Calculated properties

adsorbed Sb cluster of size n = 2 on an isolated MoS2 monolayer with a 1/16 fraction of S vacancies in its top S plane, adsorption only, no surface reaction; PBEsol (remark: the same calculation in r2SCAN+rVV10 missed its lab check; the flat form isn't level); energy of the heaped or upright form less the flat-lying form 0.14 eV
surface reaction C5* (ring) → CCCCC* on Mo(110), ring-C5: a ring of bare carbon atoms; harmonic transition-state theory on optB88-vdW//rev-vdW-DF2 (remark: the same calculation in rev-vdW-DF2 missed its lab check on barriers); log10 of the forward rate constant in s⁻¹ (200 °C) 9.5; log10 of the forward rate constant in s⁻¹ (300 °C) 10.2; log10 of the forward rate constant in s⁻¹ (400 °C) 10.6; log10 of the backward rate constant in s⁻¹ (300 °C) -1.5
amorphous mixed oxide of indium, gallium and zinc in the atomic proportions 5:1:3, O atom (bonded to 2 In, 1 Ga and 1 Zn; 3.59 Å from the defect) at an O vacancy holding one H (charge -1; as H on metal; the missing O was bonded to 2 In, 1 Ga and 1 Zn; nearest metals In at 1.8 Å, In at 1.9 Å, In at 2.7 Å, In at 3.3 Å and Ga at 3.6 Å); r2SCAN (remark: not checked against measurements; a learned potential made the glass; it may ionize in a larger cell; metals trap two of the electrons, and in HSE06 such forms are almost never as stable as charge +1; without the cell's charged background, about 0.2 eV higher per unit of positive charge; with the core hole its sign may differ); initial-state O 1s binding-energy shift (relative to its element's mean in the defect-free film) 0.35 eV; initial-state O 1s binding-energy shift (relative to the same atom without the defect) -0.06 eV
bare Si(001)-2×1, band of the Si-Si stretch of SiH2 bonded to two Si (mixed with the motion of the slab's own bonds; the lower in wavenumber of 2 such; one mode per cell) at the reacting site after the step SiH2(g) → SiH2* (at the two atoms of one dimer (bare Si and bare Si)), cell area 2.4 nm²; PBEsol (remark: not checked against measurements; the product may have lower forms; less sure, as it couples to atoms that were held; rough, from few k-points); infrared intensity (per cell, summed over both in-plane directions) 3.6 km/mol
amorphous Si3N4 with 4.3 NH2 and 4.3 NH per nm², reaction C6H5S* + H* → PhSH at a full inhibitor layer of benzenethiol (bound by PhSH + NH2* → C6H5S* + NH3; 3.4 per nm²), 1.16 nm² cell; optB88-vdW//r²SCAN+rVV10 (remark: r2SCAN+rVV10 missed its lab check on layers' densities and losses; from a constrained structure, not a true saddle; its edge-sharing tetrahedra may be unusually reactive; one patch of a glass that a learned potential made; the slab has a lower form); activation barrier 2.68 eV
amorphous In2O3, In atom (bonded to 5 O at 2.08 to 2.27 Å) (the lower in coupling of 2 such), defect-free, quenched sample 2; r2SCAN (remark: such values missed their lab check, which had only other elements; a learned potential made the glass); quadrupole coupling C_Q of ¹¹⁵In -169 MHz; field-gradient asymmetry η 0.26
acac adsorbed on Al/Co-terminated CoAl(110), acac: acetylacetonate; optB88-vdW//rev-vdW-DF2 (remark: the same calculation in rev-vdW-DF2 missed its lab check); formation energy (against CH4(g), H2O(g) and H2(g)) 3.41 eV
amorphous SiO2 surface bearing 4.1 OH per square nanometre, etch step (*O)3Si(OH) + FNO(g) → (*O)3SiF + OH(NO)(g) (FNO replacing OH), Si site with initial Si–O bond lengths of 1.59, 1.61, 1.64 and 1.65 Å, cell area 1.45 nm²; rev-vdW-DF2//r²SCAN+rVV10 (remark: r2SCAN+rVV10 missed its lab check on barriers; a lower path may exist; one patch of a glass that a learned potential made; one site of one small amorphous model; the saddle may be that of another motion; the surface is metastable, as it has a lower form); activation barrier (from the adsorbed state) 0.72 eV; transition-state energy (relative to the separated reactants) 0.23 eV; reverse barrier (from the adsorbed products) 0.81 eV; overall barrier (largest rise from any state to a later one, desorption included) 0.72 eV
bare (111)-oriented silver surface, ordered monolayer of the thiol C11H24S (R-SH → RS* + ½ H2, R = undecyl), 4.63 molecules/nm², 1 per cell; rev-vdW-DF2 (remark: this kind of calculation missed its lab check; without the metal adatoms that real thiolates bind; such changes were mostly too negative); change in work function on coating -0.62 eV
gaseous Zr(NH2)(NMe2), name: amido(dimethylamido)zirconium; PBE0-D3(BJ)//ωB97X-D3(BJ) (remark: a ground state's spin is unsure); electronic energy of the triplet relative to the singlet -0.02 eV
rutile SnO2 in P42/mnm, vacancy of Sn, charge -2, spin 1, about Ci symmetry, nucleus: Sn with 6 O at 1.93 to 2.12 Å, 2.1 Å from the atom with the most spin, mean of 2 alike; DD-PBE0 on HSE06 geometries (remark: this charge is never the stable one; the isotropic part lacks core polarization); isotropic ¹¹⁹Sn hyperfine coupling a 79.7 MHz; axial ¹¹⁹Sn hyperfine coupling b (A∥ = a + 2b) 3.10 MHz
loss of one H atom from adsorbed CH3CH(CH3)NCHCHNC(CH3)CH3 to the Ni/Si-terminated NiSi(111) surface, leaving CH3CH(CH3)NCHCHNC(CH2)CH3* and H*; rev-vdW-DF2 (remark: not checked against measurements; the surface itself rearranges); reaction energy (each species adsorbed separately) -0.84 eV
amorphous indium-gallium oxide (1:2 In:Ga), O atom (neighbours Ga at 1.91 Å (which has 4 O), Ga at 1.92 Å (5 O), In at 2.18 Å (6 O); 3.41 Å from the defect) at an O vacancy (charge +2; the missing O was bonded to 4 In; nearest metals In at 2.0 Å, In at 2.2 Å, In at 2.5 Å, Ga at 3.2 Å and In at 3.5 Å); r2SCAN (remark: not checked against measurements; a learned potential made the glass; includes a lasting rearrangement of the glass; without the cell's charged background, about 0.2 eV higher per unit of positive charge; with the core hole its sign may differ); initial-state O 1s binding-energy shift (relative to its element's mean in the defect-free film) 1.07 eV; initial-state O 1s binding-energy shift (relative to the same atom without the defect) 0.46 eV
amorphous In-Ga-Zn oxide (In:Ga:Zn = 4:1:1), O atom (bonded to 4 In; 3.49 Å from the defect) at interstitial H (charge -1; as H on metal; nearest metals In at 1.8 Å, In at 2.0 Å, In at 2.9 Å, In at 3.0 Å and Ga at 3.0 Å); r2SCAN (remark: such values missed their lab check; a learned potential made the glass; usually not the lowest form at this charge); quadrupole coupling C_Q of ¹⁷O -2.74 MHz; field-gradient asymmetry η 0.48
gas-phase electron-impact dissociative ionization Mo(N2) + e⁻ → N2⁺ + Mo + 2e⁻; ωB97M-V//ωB97X-D3(BJ) (remark: not checked against measurements; unsure, as CCSD(T) disagrees); thermochemical threshold energy at 0 K 15.94 eV
bare (0001)-oriented ruthenium surface, C atom (bonded to 3 H and C) of intact adsorbed butanal, θ = 0.99 nm⁻²; RPBE ΔSCF on r²SCAN+rVV10 geometries (remark: not checked against measurements; the hole is probably overscreened in this small cell; a charge-transfer final state, so the main line may lie higher); core-level C 1s binding-energy shift (relative to C bonded to 3 H and C in gaseous butanal, after adding the adsorbate-free surface's work function) -0.90 eV
single interstitial Ir atom in a-Ta2N, starting positions at the largest voids, after relaxation, mean over sites; RPBE on r²SCAN geometries (remark: the same calculation in r2SCAN missed its lab check; a learned potential made the glass; other atoms move most in some hops; single hops understate the barrier to diffusion); barrier of the easiest single hop 1.39 eV; solution energy at the easiest hop's saddle (against bulk Ir) 0.79 eV
supported Sb_6 cluster on a graphene sheet, energetically preferred 3D or upright adsorption geometry; r²SCAN+rVV10; shortest Sb-Sb distance within the cluster 2.86 Å; shortest distance to a surface C atom 3.64 Å; net Bader charge on the cluster 0.05 e; net Hirshfeld spin moment on the cluster 0.0 μB; adhesion energy against the free cluster frozen in this shape (positive if bound) 0.70 eV
reaction B(SH)⁺(g) → B⁺(g) + SH(g); ωB97M-V//ωB97X-D3(BJ) (remark: not checked against measurements); dissociation energy at 0 K 3.27 eV
regular carbon-carbon bond close to the polar-face 4H-SiC/SiO2 interface in model 4, 1.1 Å into the 4H-SiC from interface 1, the Si face, (0001), of 4H-SiC against SiO2, at a site bonded to 1 C + 3 Si, Fermi level at the VBM of 4H-SiC; HISS (remark: one site in one model; not checked against measurements); formation energy from the neutral site as built (charge 0) 0.00 eV; formation energy from the neutral site as built (charge -1) 4.68 eV; formation energy from the neutral site as built (charge -2) 8.87 eV
the gas-phase reaction SiCl(CH3)3 + Si(NH2)4 → Si(CH3)3(NHSi(NH2)3) + HCl, second reactant: a molecular model of an amino group; surface modeled: silicon nitride; ωB97M-V//ωB97X-D3(BJ) (remark: not checked against measurements); transition-state enthalpy at 298 K (relative to the separated reactants, singlet path, step 1 of 2) 71.3 kJ/mol
gas-phase dissociation SiH(NHMe)⁻ → Si(NHMe)⁻ + H; ωB97M-V//ωB97X-D3(BJ) (remark: not checked against measurements; a ground state's spin is unsure; more diffuse functions might bind the anion more; the ion is at best metastable); dissociation energy at 0 K 3.18 eV
hydrogenated a-SiCN containing 39 atom % H (Si36N22C28H54 supercell), reaction Si-H + CH3OH → Si-OCH3 + H2 of one molecule with one Si-H bond, local environment of one 1.49 Å bond selected for an energetically low transition state: target Si linked to 1 H, 2 N and 1 C, outgoing H to 1 Si; transition-state theory on r²SCAN+rVV10 (remark: not checked against measurements; the glass is a bond-switching model; other bonds change too; may be several orders of magnitude too high; no tunnelling or back reaction); log10 of the rate constant in s⁻¹ (once the molecule is beside the bond, 25 °C) -14.9; log10 of the rate per bond in s⁻¹ (in equilibrium with the gas at 1 bar, 25 °C) -15.0
the third transition state in the aqueous cleavage of the Si-Si bond of SiH(OH)-Si on an edge of a ten-atom cage cut from silicon and capped with H, as on a (100) face (a cluster model of silicon) by OH⁻, 3 further explicit waters, etchant at 1 mol/L, associative path; at this point: H transfer; B3LYP-D4/C-PCM; Si-Si distance (bond to the leaving group) 4.170 Å; magnitude of the imaginary frequency 1566 cm-1
zinc-blende gallium monophosphide, interstitial phosphorus (P(i)), charge +1, Cs symmetry, local vibrational mode: the 3rd highest of 6 found about its light atoms; PBEsol at r²SCAN's lattice (remark: further local modes may be missing); harmonic wavenumber (64-site cell, one k-point) 417 cm-1
amorphous mixed oxide of indium, gallium and zinc in the atomic proportions 2:1:3, Zn atom (bonded to 5 O; 3.11 Å from the defect) at an O vacancy (charge +2; the missing O was bonded to 2 In and 2 Zn; nearest metals Zn at 2.5 Å, Zn at 2.5 Å, In at 2.5 Å, In at 3.0 Å and Zn at 3.1 Å); r2SCAN (remark: such values missed their lab check; a learned potential made the glass); quadrupole coupling C_Q of ⁶⁷Zn 14.7 MHz; field-gradient asymmetry η 0.33
antipolar orthorhombic HfO2 (Pbca) with 6.25 cat.% La, 6.25 cat.% Sc and charge-compensating oxygen vacancies (3.12% of O sites), 0 GPa, Hf28La2Sc2O62 quasirandom supercell, single configuration; r²SCAN+rVV10; volume per cation site 33.48 Å³
amorphous mixed oxide of indium, gallium and zinc in the atomic proportions 3:1:1, 12 O atoms (those within 4 Å of the defect) at interstitial H (charge -1; as H on metal; nearest metals Zn at 1.7 Å, In at 1.9 Å, In at 3.0 Å, In at 3.3 Å and Ga at 3.4 Å); r2SCAN (remark: not checked against measurements; a learned potential made the glass; usually not the lowest form at this charge; without the cell's charged background, about 0.2 eV higher per unit of positive charge); mean initial-state O 1s binding-energy shift (relative to the same atoms without the defect) -0.06 eV
InGaZnO4 (amorphous, low density, 4.75 g/cm³), O atom (bonded to 2 Ga and 1 Zn at 1.83 to 2.15 Å), quenched sample no. 8, free of defects; HSE06 on r²SCAN geometries (remark: such values missed their lab check; a learned potential made the glass; the sign means little, as η is near 1); quadrupole coupling C_Q of ¹⁷O -3.47 MHz
H3O⁺-mediated hydrolysis of the Si–N bond of the SiO_xN_y model cluster Si(OSiH3)2(NH2)-NHSiH3 in water, plus 3 explicit H2O, etchant conc. 1 M, proceeding associatively; ωB97M-V/SMD//B3LYP-D4 (remark: this method missed its lab check); electronic energy of the third intermediate relative to the separated reactants (adduct) -114.4 kJ/mol; electronic energy of the fourth transition state relative to the separated reactants (Si-N breaks) -90.0 kJ/mol; electronic energy of the product complex relative to the separated reactants -129.2 kJ/mol
gas-phase reaction SbH2Cl → SbH + HCl; transition-state theory on ωB97M-V (remark: not checked against measurements; the program warned about an electronic state; the products need a change of spin); log10 of the high-pressure rate constant in s⁻¹ (200 °C) -9.0; log10 of the high-pressure rate constant in s⁻¹ (300 °C) -5.0; log10 of the high-pressure rate constant in s⁻¹ (400 °C) -2.2
atomic O adsorbed on bare β-Mo2N(001), coverage 0.69 per nm²; RPBE (remark: the surface is metastable, as it has a lower form); shortest bond from adsorbate O to surface Mo 2.00 Å